First-principles data

crystal, symmetry, theory, result
YPtSi, "P-6m2, #187", r2SCAN, DOS(EF) 0.68 per eV per atom
Mg3CdO4, "Pmn2_1, #31", HSE06, calculated E_gap 3.72 eV